When one Kr atom in InGaZnO4 (amorphous) is calculated with PBE0-D3(BJ) on r2SCAN+rVV10 geometries (remark: not checked against measurements; a learned potential made the glass; in some cells a lower path may be missing, or the gas only turns or shifts at the saddle, or one of the path's saddles is unconfirmed, so the barrier may be too low, or the energy may include a settling of the glass), the migration barrier from the lowest-energy site to the highest saddle point on the most favorable path through the glass, median across 5 simulation cells is 2.85 eV.
We ran transition-state theory on ωB97M-V//r2SCAN+rVV10 on the reaction O-H* + SiH3(NiPr2) → O-SiH3* + HNiPr2 (first ligand exchange) on hydroxylated monoclinic ZrO2 (-111) with terminal OH, bridging OH and H2O densities of 2.3, 2.3 and 2.3 nm⁻² respectively (1.33 nm² slab cell) (remark: r2SCAN+rVV10 missed its lab check on barriers; other bonds change too; the products lie above the transition state) and found that its log10 k (s⁻¹) for barrier crossing from the adsorbed state, 100 °C is 11.7 and its log10 k (s⁻¹) for barrier crossing from the adsorbed state, 200 °C is 12.0.
We ran HSE06 on r2SCAN geometries on arsenic on the oxygen site at the undissociated basal-plane screw dislocation in O1 Zn1 [P63mc] (Burgers vector 1/3⟨11-20⟩, line along ⟨11-20⟩, core structure: shuffle set, in the middle of a six-membered ring, one defect per 12.9 Å of line) (remark: the same calculation in r2SCAN missed its lab check in Si; the core shifts or is rebuilt, so it depends on the defects' spacing) and found that its binding energy to the dislocation (positive = attractive) at a Fermi level 0.03 eV above the VBM is 3.05 eV and its binding energy to the dislocation (positive = attractive) at a Fermi level 2.46 eV above the VBM is 1.18 eV.
When the 180° DW parallel to (11-20) in R3c LiTaO3 (Y-type domain wall, biaxial strain of +3% (⊥ c)) is calculated with r2SCAN+rVV10, the domain wall width 2ξ from a tanh fit is 2.9 Å.
We ran r2SCAN with HSE06 band edges on a manganese substitutional on indium (Mn_{In}) in wurtzite InN (Δμ_Mn = -1.12 eV, Δμ_In = 0 eV, relative to the elemental phases) (remark: an unsure finite-size correction; not checked against measurements) and found that its defect formation energy at the valence band maximum (q = +2) is -0.84 eV and its defect formation enthalpy with the Fermi energy at midgap is -0.16 eV.
When Ge on Si's site next to P on Si's site in β-Si3N4 [P63/m] (charge 0, spin 1/2, about C1 symmetry, nucleus: Si with 4 N at 1.66 to 1.74 Å, 2.99 Å from the atom with the most spin) is calculated with DFT-HSE06 (remark: this charge is never the stable one), the net spin within the atom's Voronoi cell is 0.027 electrons, the s-orbital spin population in the atom's PAW sphere is 0.004 electrons, the atomic p spin population ρ_p (PAW sphere) is 0.009 electrons and the atomic d spin population ρ_d (PAW sphere) is 0.007 electrons.
When the band of the antisymmetric C-H stretch of CH3 bonded to O (4 modes per cell) at the reacting site after the step O-Hf(OMe)3* + H2S → O-Hf(OMe)2(SH)* + MeOH (earlier: Hf(OMe)4 monomer binds at O-H and loses OMe as MeOH) on α-cristobalite SiO2(101) with 4.9 single silanols per nm² (1.6 nm² cell) is calculated with DFT-PBEsol (remark: not checked against measurements; the product may have lower forms; rough, from few k-points), the infrared band strength per cell, summed over the two in-plane axes is 59 km/mol.
When the reaction Ru(chd)(CO)3* → Ru(CO)3* + chd* on Ru(10-15) precovered with 5.9 O per nm² (1.69 nm² cell, chd: 1,3-cyclohexadiene) is calculated with harmonic transition-state theory on r2SCAN+rVV10//rev-vdW-DF2 (remark: the same calculation in rev-vdW-DF2 missed its lab check on clean surfaces' barriers; a ligand is bound by another atom than usual; the layer rearranges into a higher form than its reference, and a lower one may exist; an adsorbed state may be short-lived; the barrier may be far too high, as the path may not begin at the reactant's lowest pose; the search may have missed a lower arrangement of the layer; DFT didn't follow the whole path; may be too fast, as any rise to the separated fragments isn't counted), the log10 k_f(200 °C) in s⁻¹ is -2.8, the log10 k_f(300 °C) in s⁻¹ is 0.2 and the log10 k_f(400 °C) in s⁻¹ is 2.4.